Task: estimate the r²SCAN result for trigonal AgScS₂ [#156].
Answer: volume 20.9 Å3/atom

Q: What does r²SCAN give for monoclinic Y₄Ga₅Si₂ [#10]?
A: The mean Bader atomic volume of yttrium is 16.6 Å^3, the mean Bader atomic volume of gallium is 23.9 Å^3 and the mean Bader atomic volume of silicon is 22.6 Å^3.

Q: What does r²SCAN give for CaAu3Ge [P4/nmm]?
A: The mean Bader atomic volume of calcium is 14.5 Å^3, the mean Bader atomic volume of gold is 24.2 Å^3 and the mean Bader atomic volume of germanium is 17.8 Å^3.

Task: estimate the r2SCAN+rVV10 result for monoclinic Rb₂Pu₂ZrSe₆ [#12].
Answer: average Bader charge of Rb 0.81 e, average Bader charge of Pu 1.73 e, average Bader charge of Zr 2.08 e and average Bader charge of Se -1.19 e

Task: estimate the r²SCAN result for monoclinic potassium thorium phosphate (KTh₂(PO₄)₃) [#15].
Answer: shortest P–O distance 1.52 Å, shortest Th–O distance 2.35 Å and shortest K–O distance 2.77 Å

Q: What does r²SCAN give for Sr2CoN2 [I4/mmm]?
A: The Curie–Weiss temperature is -33 K.

Task: estimate the r2SCAN+rVV10 result for monoclinic Ga(NH₃)₃F₃ [#14].
Answer: E(VB) − E(VB−1) 0.00 eV

Task: estimate the r²SCAN result for orthorhombic Sc₂AgZn₃ [#69].
Answer: imaginary dielectric function ε_2 (interband only) at 3 eV 7.8 and imaginary dielectric function ε_2 (interband only) at 5 eV 9.6

Q: What does r²SCAN give for orthorhombic SrMgSn₆ [#38]?
A: The CIELAB lightness L* is 85, the CIELAB a* is 0.00, the colour coordinate b* is -3 and the C*_ab is 3.

Task: estimate the r²SCAN result for orthorhombic InGa₂Sn₄ [#65].
Answer: Fermi-level density of states 0.48 per eV per atom

Task: estimate the r²SCAN result for rhombohedral terbium(III) formate (Tb(HCO₂)₃) [#160] (remark: 4f levels left out).
Answer: calculated direct gap E_g^dir 4.58 eV

Task: estimate the r2SCAN shifted to the HSE06 gap result for Cs2OsH7 [C2/c].
Answer: calculated absorption edge offset above E_g 0.08 eV, lowest photon energy with direct absorption coefficient α_dir ≥ 10 μm⁻¹ 2.33 eV, α_direct at λ = 589 nm 0.00 per μm and η_max of an ideal 0.5 μm thick solar cell (direct transitions only) 9.1 %

Q: What does r2SCAN with spin–orbit coupling give for orthorhombic IrAsS [#31]?
A: The spin splitting of the valence band is 110 meV and the magnitude of the conduction-band spin splitting is 0.00 meV.

Q: What does r2SCAN+rVV10 give for monoclinic Al(NH₃)₂I₃ [#12]?
A: The average Bader charge of Al is 2.36 e, the average Bader charge of N is -1.37 e, the average Bader charge of H is 0.44 e and the average Bader charge of I is -0.76 e.

Q: What does r2SCAN+U give for trigonal ZnNiMnF₆ [#163]?
A: The J_s is 0.33 T.

Task: estimate the r2SCAN+U shifted to the HSE06 gap result for monoclinic NiTaO₄ [#13].
Answer: 589 nm refractive index for polarization 32° off the c-axis 2.93, refractive index at 589 nm in a direction 36° from the a axis 3.85 and RI at 589 nm (along b) 3.98